First-principles data

DFT-r2SCAN gives Mg11Ag4Zn9 [Cmmm] a silver 4d density of states at the Fermi energy per eV per silver atom of 0.024 and a zinc 3d density of states at the Fermi energy per eV per zinc atom of 0.004.